First-principles data

r²SCAN-D4//ωB97X-D3(BJ) predicts that gaseous RhFCl⁺ (triplet, cation of: chlorofluororhodium) (remark: the singlet is spin-contaminated, so the true gap is probably about twice this; a ground state's spin is unsure) has an E(singlet) − E(triplet) of 0.16 eV. PBE0-D3(BJ)//ωB97X-D3(BJ) gives gaseous TiCp(NMe2) (name: (cyclopentadienyl)(dimethylamido)titanium) (remark: the singlet is spin-contaminated, so the true gap is probably about twice this) an E(singlet) − E(triplet) of 0.31 eV. r²SCAN-D4//ωB97X-D3(BJ) gives gaseous WS (name: tungsten monosulfide) (remark: the singlet is spin-contaminated, so the true gap is probably about twice this; a ground state's spin is unsure) an E(singlet) − E(triplet) of -0.03 eV. PBE0-D3(BJ)//ωB97X-D3(BJ) gives gaseous V(O)H (name: hydridooxovanadium) (remark: the singlet is spin-contaminated, so the true gap is probably about twice this) an E(singlet) − E(triplet) of 0.35 eV. r²SCAN-D4//ωB97X-D3(BJ) predicts that gaseous NiHF (name: fluorohydridonickel) (remark: the singlet is spin-contaminated, so the true gap is probably about twice this) has an E(singlet) − E(triplet) of 0.58 eV. B2GP-PLYP-D3(BJ)//ωB97X-D3(BJ) predicts that gaseous RuHCl2⁺ (triplet, cation of: dichlorohydridoruthenium) (remark: the singlet is spin-contaminated, so the true gap is probably about twice this) has an E(singlet) − E(triplet) of 0.25 eV. r²SCAN-D4//ωB97X-D3(BJ) gives gaseous Zr(OtBu)⁺ (triplet, cation of: (tert-butoxo)zirconium) (remark: the singlet is spin-contaminated, so the true gap is probably about twice this) an E(singlet) − E(triplet) of 0.21 eV. ωB97M-V//ωB97X-D3(BJ) gives gaseous Rh(MeCp) (name: (methylcyclopentadienyl)rhodium) (remark: the singlet is spin-contaminated, so the true gap is probably about twice this) an E(singlet) − E(triplet) of 0.25 eV. PBE0-D3(BJ)//ωB97X-D3(BJ) gives gaseous IrH (name: iridium monohydride) (remark: the singlet is spin-contaminated, so the true gap is probably about twice this) an E(singlet) − E(triplet) of 0.25 eV. B2GP-PLYP-D3(BJ)//ωB97X-D3(BJ) predicts that gaseous Rh(NH3)⁺ (triplet, cation of: amminerhodium) (remark: the singlet is spin-contaminated, so the true gap is probably about twice this) has an E(singlet) − E(triplet) of 0.35 eV. r²SCAN-D4//ωB97X-D3(BJ) gives gaseous ZrCl(NMe2) (name: chloro(dimethylamido)zirconium) (remark: the singlet is spin-contaminated, so the true gap may differ much; a ground state's spin is unsure) an E(singlet) − E(triplet) of 0.10 eV. ωB97M-V//ωB97X-D3(BJ) predicts that gaseous RhF6⁻ (triplet, anion of: rhodium hexafluoride) (remark: the singlet is spin-contaminated, so the true gap is probably about twice this) has an E(singlet) − E(triplet) of 0.29 eV. ωB97M-V//ωB97X-D3(BJ) gives gaseous RuHCl2⁻ (triplet, anion of: dichlorohydridoruthenium) (remark: the singlet is spin-contaminated, so the true gap is probably about twice this) an E(singlet) − E(triplet) of 0.34 eV. r²SCAN-D4//ωB97X-D3(BJ) gives gaseous TaCl3Br⁻ (triplet, anion of: bromotrichlorotantalum) (remark: the singlet is spin-contaminated, so the true gap may differ much; a ground state's spin is unsure) an E(singlet) − E(triplet) of 0.13 eV. PBE0-D3(BJ)//ωB97X-D3(BJ) gives gaseous RhOBr2⁻ (triplet, anion of: dibromooxorhodium) (remark: the singlet is spin-contaminated, so the true gap is probably about twice this) an E(singlet) − E(triplet) of 0.24 eV. B2GP-PLYP-D3(BJ)//ωB97X-D3(BJ) predicts that gaseous ZrBr⁻ (triplet, anion of: zirconium monobromide) (remark: the singlet is spin-contaminated, so the true gap is probably about twice this; spin-contaminated) has an E(singlet) − E(triplet) of 0.31 eV.